Calculated properties

compound; symmetry; system; functional; remark; result
Y4Fe3Al16; P4/mmm; -; r2SCAN; the magnetic order is undecided; net moment 0.00 μB per atom
FeNaNdO6W; P21, #4; -; r²SCAN+U; 4f moments left out; "largest atomic moment 3.42 μB; magnetisation 0.00 T; lead of parallel spins over the best other order -5 meV per magnetic atom"
epsilon-vanadium oxyphosphate; Cc, #9; -; derived from HSE06, and from the study of doping limits (r²SCAN, against HSE06's band edges); -; span between the two doping limits 2.51 eV
BaCu2S2; I4/mmm, #139; v(Cu)⁰; r2SCAN; -; change of the net moment by a vacancy 0.00 μB